First-principles data

Crystal  Symmetry  System  Functional  D(E) averaged from about 0.2 eV below to about 0.2 eV above EF [states/eV per atom]
SnZn2Sb2  I4cm  (100) surface, 16.6 Å film  BLYP  0.266
Y3Pt2Ni  -  (110)-oriented film, about 12 Å thick ({110} on the underlying cubic axes), with Ir for the outermost Pt  GGA-PBEsol  0.670